Simulation summary

Calculations on the (Zn_Ga–Zn_Ga) defect complex in wurtzite GaN (P63mc) (charge 0, spin 1, about Cs symmetry, nucleus: Ga with 4 N at 1.92 to 1.97 Å, 3.3 Å from the atom with the most spin) with DFT-HSE06 (remark: probably depends on the cell's size; the isotropic part lacks core polarization) yield a gallium-69 hyperfine parameter along the principal axis of weakest coupling of -18.1 MHz, a ⁶⁹Ga A-tensor eigenvalue of intermediate magnitude of -19.5 MHz and a largest-magnitude principal value of the ⁶⁹Ga hyperfine tensor of -20.4 MHz. With DFT-HSE06, we obtain for the W_i defect in monoclinic HfO2 (net spin 0 μB at charge 0 and 1 μB at charge -1) (remark: the spin is unsure; a lower electronic state was found; the host also self-traps holes; such values missed their lab check) an emission FWHM at 0 K for hole capture in charge state -1 of 0.39 eV. With r2SCAN+rVV10, we obtain for the 180° domain wall parallel to (10-10) in Al0.741Zn0.130Ti0.130N (wurtzite, P6_3mc) (the zigzag inversion boundary IDB*, one random arrangement of 216 sites) (remark: not checked against measurements) a σDW of 200 mJ/m² and a mean barrier for sideways motion of the flat domain wall by one step of 387 mJ/m². With DFT-PBEsol, we obtain for rock-salt CaO with 1 Zn for Ca in 16 formula units (stress-free, space group Im-3m, pseudocubic axes a ≤ b ≤ c, single domain at 0 K and fixed strain) (remark: not checked against measurements; functionals give different space groups) a dielectric constant along c between fields of ±1 MV/cm of 36.6, an induced polarization ΔPc (E ∥ c, 1 MV/cm) of 3.15 μC cm⁻² and an energy storage density at 1 MV/cm along c of 1.21 J/cm³.